DFT results

Q: What does HSE06 band edges on the r²SCAN+rVV10 line-up give for an orthorhombic (Pca2_1) Hf0.5Zr0.5O2(001) ferroelectric capacitor with Ti-terminated TiN(111) electrodes at zero bias (8 cation planes thick, ordered alloy, rock-salt TiN strained to fit the film, abrupt single-domain model, polarization counted from cubic fluorite, with Ti in place of all the outermost cations at its top interface, polarized toward the top interface) (remark: this method missed its lab check; sensitive to spin; the film became distorted at an interface)?
A: The Schottky barrier for electrons Φ_Bn (P away from the contact) is 1.34 eV, the Schottky barrier for electrons Φ_Bn (P toward the contact) is 1.05 eV, the hole SBH at the interface on the tail side of the polarization vector is 4.43 eV and the hole barrier Φ_h at the interface with positive bound polarization charge is 4.71 eV.